Calculated properties

Within r2SCAN+rVV10, a loss peak (mostly the antisymmetric C-H stretch of CH3 bonded to N; the lower in wavenumber of 2 such) in the infrared difference spectrum (after less before, reacting groups only, field normal to the surface, 20 cm-1 line width) of the step N-Hf(NH2)(NMe2)2* + NH3 → N-Hf(NH2)2(NMe2)* + HNMe2 (earlier: Hf(NMe2)4 binds at N-H and loses NMe2 as HNMe2, then NH3 replaces the grafted group's NMe2 with NH2, releasing HNMe2) on β-Si3N4(0001) with 6.0 NH2/nm² and 6.0 NH/nm² (simulation cell of 1.5 nm²) (remark: not checked against measurements; the product may have lower forms) is found to have an IR band strength lost per cell, taken as that of one line with the same peak amplitude of 23 km/mol.